Calculated properties

| formula | space group | case | functional | work function [eV] |
|---|---|---|---|---|
| BaPt2Au3 | P6/mmm | (11-20) surface | r²SCAN | 4.3 |
| L21 Co2FeAl | - | (2 1 0) slab | r²SCAN | 4.3 |
| TaW3 | Fm-3m | (211) surface | r²SCAN | 4.2 |
| Ca5Ag2Sn4 | Pbam | (401) surface | r²SCAN | 3.1 |
| Ta4PtZn2 | No. 139 | (1 1 2) slab | r²SCAN | 4.1 |
| HoErB8 | No. 65 | (2 0 1) slab | r2SCAN+rVV10 | 3.4 |
| Sc2GeAs | No. 166 | (10-14) slab | r²SCAN | 4.5 |
| Zr2TiSi2 | No. 127 | (3 0 1) slab | r²SCAN | 3.9 |
| YRu2B2 | No. 70 | (1 0 1) slab | r²SCAN | 3.8 |
| KNiCr4S8 | No. 12 | (1 0 0) slab | r²SCAN | 4.1 |
| ZrPtGe | No. 187 | (11-22) slab | r²SCAN | 4.1 |
| AgHgAl | No. 164 | (10-12) slab | r²SCAN | 4.2 |
| CaPtGa2 | No. 63 | (0 1 0) slab | r²SCAN | 2.8 |
| IrBi2 | No. 14 | (0 0 1) slab | r²SCAN | 4.3 |
| WNiB2 | Cmcm | (131) surface | r²SCAN | 5.0 |
| Cs5Ba4Nb4O16 | No. 2 | (0 0 1) slab | r2SCAN+rVV10 | 1.9 |